Calculated properties

DFT-HSE06 predicts that the (010) face of RuRh2Pt6 (space group C2/m) (7.7 Å thick) has a calculated band gap of 0.0 eV.

WC predicts that Co on the Pd site in PdAl2 (space group Fm-3m) (1 of 8 replaced) has a density of states within about 0.4 eV of the Fermi level of 0.426 states/eV per atom.